First-principles data

| crystal | space group | theory | result |
|---|---|---|---|
| CdZn3SiO6 | R3m | DFT (r2SCAN) | density 5.736 g/cm³; mean distance to the nearest neighbour 1.937 Å; lattice constant a 3.185 Å; lattice constant c 42.78 Å; mean distance from the Si site to its 7 nearest neighbours 1.982 Å |
| Mg2Pt3Si | R-3m | DFT (r2SCAN) | density 11.44 g/cm³; mean distance to the nearest neighbour 2.568 Å; lattice constant a 5.433 Å; lattice constant c 11.27 Å; mean distance from the Pt site to its 12 nearest neighbours 2.805 Å |